Formula & Symmetry & Functional & Cohesive energy [eV/atom] & Density [g/cm³] \\
\hline
K3O & #148 & r2SCAN+rVV10 & 2.30 & 1.40 \\
K2NpSnBr8 & P2/m & r2SCAN+rVV10 & 3.35 & 4.02 \\